DFT results

Q: What does HSE06 ΔSCF on r2SCAN+rVV10 geometries give for an O atom (bonded to S) of intact adsorbed MeSO3H on amorphous Al2O3 with 7.2 OH per nm² (coverage 0.90 per nm²) (remark: its lab check passed, but had no case like this; one small patch, and a learned potential made the glass; the surface is metastable, as it has a lower form; at best metastable, as a reacted form is lower)?
A: The binding energy E_b of the oxygen 1s level with respect to the vacuum level of the surface without adsorbates (calibrated to one measured line) is 537.74 eV and the ΔBE(O 1s) vs. the substrate peak is 1.75 eV.

Task: estimate the HSE06 ΔSCF on r2SCAN+rVV10 geometries result for a surface O atom (bonded to 2 Hf, and to Hf of the adsorbate; 0.1 Å above the adsorbate-free surface's top heavy atom) beside intact adsorbed HfCp(NMe2)3 on clean monoclinic HfO₂(1̄11) slab (areal coverage of 0.76 per square nanometer) (remark: its lab check passed, but had no case like this).
Answer: binding energy E_b of the oxygen 1s level with respect to the vacuum level of the surface without adsorbates (calibrated to one measured line) 534.79 eV and ΔBE(O 1s) vs. the substrate peak -0.69 eV

Task: estimate the PBEsol ΔSCF on r2SCAN geometries result for an O atom (bonded to 1 Al at 1.83 Å and 2 W at 2.02 to 2.08 Å; 1.5 Å into the amorphous Al2O3 from the electrode's outer plane) in a stack of metal-insulator-metal structure with W(110) electrodes and an amorphous Al₂O₃ dielectric (remark: atoms' shifts narrowly missed their lab check; one small model of the interface; the stack has a lower, rebuilt form; the oxide's binding energies are probably too high).
Answer: E_B(O 1s) relative to E_F, calibrated to one measured peak 530.83 eV

Task: estimate the HSE06 ΔSCF on r2SCAN+rVV10 geometries result for an O atom (in C2H4O; bonded to C, and to Si of the surface; accepting an H bond from O) of reacted MeCHO (inserted into a surface Si-O bond) on OH-terminated amorphous SiO₂ (4.1 OH nm⁻²) (areal coverage of 0.69 per square nanometer) (remark: its lab check passed, but had no case like this; one small patch, and a learned potential made the glass; the surface is metastable, as it has a lower form; other products may be lower).
Answer: binding energy E_b of the oxygen 1s level with respect to the vacuum level of the surface without adsorbates (calibrated to one measured line) 538.38 eV and ΔBE(O 1s) vs. the substrate peak 0.21 eV

Task: estimate the r2SCAN ΔSCF result for an O atom (bonded to 1 Al at 1.86 Å and 2 Hf at 2.07 to 2.09 Å; bonded to the added Al; 1.9 Å into the amorphous HfO2 from the electrode's outer plane) at Al on Ti's site (in the electrode's outer plane against the amorphous HfO2) in a stack of amorphous HfO2 and amorphous SiO2 between TiN(001) electrodes with 1.7 more O per nm² (remark: atoms' shifts narrowly missed their lab check; one small model of the interface; the oxide's binding energies are probably too high).
Answer: E_B(O 1s) relative to E_F, calibrated to one measured peak 530.76 eV

Q: What does r2SCAN ΔSCF on r2SCAN+rVV10 geometries give for an O atom (bonded to 2 Si of the surface) of reacted RuO4 (split into O2Ru (on Si) and 2 × O (on Si)) on Si(100)-(2×1), with one H on each dimer atom (coverage 0.85 per nm²) (remark: its lab check passed, but had no case like this; other products may be lower)?
A: The binding energy E_b of the oxygen 1s level with respect to the vacuum level of the surface without adsorbates (calibrated to one measured line) is 535.85 eV.

Q: What does HSE06 ΔSCF on r2SCAN+rVV10 geometries give for an O atom (in C8H10O2Ru; bonded to C; one of 2 alike) of the adsorbed product of the step Ru(dmbd)(CO)3 → Ru(dmbd)(CO)2* + CO (dmbd = 2,3-dimethylbutadiene) on β-Si₃N₄(0001) (6.0 NH₂/nm², 6.0 NH/nm²) (areal coverage of 0.67 per square nanometer) (remark: its lab check passed, but had no case like this; the product may have lower forms)?
A: The binding energy E_b of the oxygen 1s level with respect to the vacuum level of the surface without adsorbates (calibrated to one measured line) is 536.62 eV.

Q: What does r2SCAN ΔSCF on r2SCAN+rVV10 geometries give for a surface O atom (bonded to Zn and Ga, and to Si of the adsorbate; 0.5 Å below the adsorbate-free surface's top heavy atom) beside reacted trisilylamine (split into H8NSi3 (on O) and H (on Ga)) on OH-terminated amorphous InGaZnO₄ (6.9 OH nm⁻²) (areal coverage of 0.86 per square nanometer) (remark: its lab check passed, but had no case like this; one small patch, and a learned potential made the glass; the surface is metastable, as it has a lower form; other products may be lower)?
A: The binding energy E_b of the oxygen 1s level with respect to the vacuum level of the surface without adsorbates (calibrated to one measured line) is 536.08 eV, the ΔBE(O 1s) vs. the substrate peak is 1.53 eV, the initial-state component of the O 1s binding energy shift with respect to the substrate line is 0.67 eV and the core-hole screening contribution to the O 1s BE shift relative to the substrate signal is 0.86 eV.

Task: estimate the PBEsol ΔSCF on r2SCAN geometries result for an O atom (bonded to 2 Ti at 1.73 to 2.19 Å and 1 Hf at 2.10 Å; 3.0 Å from the defect's centre; 2.1 Å into the monoclinic HfO2(010) from the electrode's outer plane) at Al on Hf's site (3.4 Å into the monoclinic HfO2(010) from the electrode's outer plane) in a stack of metal-insulator-metal stack of monoclinic (010) HfO₂ with (001) TiN electrodes and an additional oxygen dose of 7.5 × 10¹⁴ atoms/cm² (remark: atoms' shifts narrowly missed their lab check; one small model of the interface; the oxide's binding energies are probably too high).
Answer: E_B(O 1s) relative to E_F, calibrated to one measured peak 529.94 eV

Q: What does PBEsol ΔSCF on HSE06 geometries give for the mean line of the regular O atoms inside the amorphous GeO2 in a stack of Ge(001)–GeO₂ interface model 2 (remark: one small model of the interface)?
A: The binding energy of the oxygen 1s core level with respect to the top of the germanium valence band, calibrated on one measured line is 531.68 eV.

Q: What does r2SCAN ΔSCF give for an O atom (bonded to 2 Hf at 2.00 to 2.03 Å and 1 Ti at 2.00 Å; 2.8 Å from the defect's centre; 2.0 Å into the amorphous HfO2 from the electrode's outer plane) at an O vacancy (1.8 Å into the amorphous HfO2 from the electrode's outer plane) in a stack of amorphous HfO2 between Ti3AlC(001) electrodes (remark: atoms' shifts narrowly missed their lab check; one small model of the interface; the stack's own moments are left out; the oxide's binding energies are probably too high)?
A: The E_B(O 1s) relative to E_F, calibrated to one measured peak is 530.85 eV.

Q: What does PBEsol ΔSCF on r2SCAN+rVV10 geometries give for an O atom (bonded to C and Al, and to Ru of the surface) of intact adsorbed AlMe2(OiPr) on adsorbate-free Ru(0001) (areal coverage of 0.99 per square nanometer) (remark: its lab check passed, but had no case like this; at best metastable, as a reacted form is lower)?
A: The E_B(O 1s) (E_F = 0, calibrated to one experimental line) is 531.51 eV.

Q: What does HSE06 ΔSCF on r2SCAN+rVV10 geometries give for a surface O atom (bonded to 2 H and Zn; donating an H bond to Br, donating an H bond to O; 0.6 Å above the adsorbate-free surface's top heavy atom) beside reacted HBr (split into Br (on Zn) and H (on O)) on hydroxylated wurtzite ZnO(0001) (5.6 bridging OH/nm²) (areal coverage of 0.92 per square nanometer) (remark: its lab check passed, but had no case like this; the slab has an unscreened polarization field; the slab's own field lowers the top's lines by roughly 0.2 eV against the substrate's; other products may be lower)?
A: The binding energy E_b of the oxygen 1s level with respect to the vacuum level of the surface without adsorbates (calibrated to one measured line) is 536.29 eV and the ΔBE(O 1s) vs. the substrate peak is 3.18 eV.

Q: What does PBEsol ΔSCF on r2SCAN+rVV10 geometries give for an O atom (bonded to C and Si, and to Al of the surface; O-C 1.44 Å, O-Si 1.95 Å, O-surface Al 1.85 Å; one of 2 alike) of intact adsorbed Si(OEt)4 on clean (110) surface of NiAl (areal coverage of 1.08 per square nanometer) (remark: its lab check passed, but had no case like this; partly dissociated, with a bond stretched by over 18%)?
A: The E_B(O 1s) (E_F = 0, calibrated to one experimental line) is 531.84 eV.

Q: What does LAK ΔSCF on r2SCAN geometries give for an O atom (bonded to 3 Ti at 2.08 to 2.16 Å, 1 Al at 2.11 Å and 1 Hf at 2.15 Å; bonded to the added Al; 1.2 Å outside the electrode's outer plane that the polarization points towards) at Al on N's site (in the electrode's outer plane that the polarization points towards) in a stack of TiN(111)/Hf₀.₅Zr₀.₅O₂ (orthorhombic)/TiN(111) + 5.6 O/nm² (remark: atoms' shifts narrowly missed their lab check; one small model of the interface; the oxide has a head-to-head domain wall; includes a wider rearrangement of the stack; atoms move off their sites; the oxide's binding energies are probably too high)?
A: The E_B(O 1s) relative to E_F, calibrated to one measured peak is 531.79 eV.

Task: estimate the PBEsol ΔSCF on r2SCAN+rVV10 geometries result for an O atom (bonded to N, and to Ti of the surface) of intact adsorbed N2O on clean C54-TiSi₂(001) (areal coverage of 0.64 per square nanometer) (remark: its lab check passed, but had no case like this; the thin slab distorts; the surface is metastable, as it has a lower form; at best metastable, as a reacted form is lower).
Answer: E_B(O 1s) (E_F = 0, calibrated to one experimental line) 531.24 eV